{"compound": "α-GaGeTe", "system": "(0001) slab", "method": "r2SCAN+rVV10", "surface energy [J/m²]": 0.1}
{"compound": "B2C3Th3", "space_group": "No. 10", "system": "(110) slab", "method": "r²SCAN", "surface energy [J/m²]": 1.1}